- polar orthorhombic (Pca21) HfO2 with Gd on 12.5% of the cation sites, Ti on 6.25% of the cation sites and compensating vacancies on 3.12% of the O sites, stress-free, one quasi-random Hf26Gd4Ti2O62 cell, lowest unconstrained path found for polarization reversal in 32 formula units: LDA (remark: not checked against measurements; the polar phase is strongly distorted) transition-state energy for polarization switching, relative to the initial polar state 57.9 meV per formula unit